Computed values

| compound | symmetry | case | method | mean strain normal to the load axis [%] |
|---|---|---|---|---|
| rhombohedral indium gallium aluminum oxide (InGa2AlO6) | #146 | ε_[0001] = -3%, uniaxial | GGA-PBEsol | 0.703 |
| Sc2InAlN4 | P4/mmm | -1.5% uniaxial strain along [001] | GGA-PBEsol | 0.389 |
| hexagonal La2O3 | #164 | ε_[1-100] = +2%, uniaxial | GGA-PBE | -0.799 |
| trigonal tungsten molybdenum nitride (W3Mo5N8) | #164 | ε_[1-100] = -2%, uniaxial | r²SCAN | 0.500 |
| tetragonal magnesium gadolinium germanide (MgGd2Ge2) | #127 | ε_[001] = +0.75%, uniaxial | GGA-PBE | -0.221 |
| rhombohedral palladium lead sulfide (Pd3Pb2S2) | #166 | ε_[11-20] = -2%, uniaxial | GGA-PBEsol | 0.694 |
| rhombohedral lithium hafnium tungsten oxide (Li2HfWO6) | #146 | ε_[0001] = +2.4%, uniaxial | GGA-PBE | -0.684 |
| trigonal W3MoSe7Te | #156 | ε_[1-100] = +3%, uniaxial | rev-vdW-DF2 | -0.564 |
| tetragonal zircon BiVO4 | #141 | ε_[110] = -1.2%, uniaxial | GGA-PBE | 0.502 |
| rhombohedral yttrium indium gallium oxide (YIn2GaO6) | #146 | ε_[1-100] = -1%, uniaxial | GGA-PBE | 0.363 |
| tetragonal tantalum niobium nitride (TaNbN) | #129 | ε_[110] = -0.8%, uniaxial | GGA-PBEsol | 0.229 |
| rhombohedral ZrSnGeSi3N8 | #160 | ε_[0001] = +1.2%, uniaxial | r²SCAN | -0.228 |